r2SCAN+SOC run on YPt2Pd3 (R-3m), (0001)-oriented surface, film thickness 14.0 Å finished: D(E) averaged from about 0.2 eV below to about 0.2 eV above EF = 0.708 states/eV per atom
PBEsol+D3 run on MgHg2SeTe2 (Cm), (010)-oriented surface, film thickness 4.5 Å finished: theoretical direct band gap = 1.861 eV
r2SCAN meta-GGA run on V3WCr (C2/m), (110)-oriented surface, film thickness 8.7 Å finished: D(E) averaged from about 0.2 eV below to about 0.2 eV above EF = 1.013 states/eV per atom
HSE06 hybrid DFT run on Fe2NiGa (I4/mmm), (100)-oriented surface, film thickness 3.5 Å finished: theoretical electronic band gap = 0.00 eV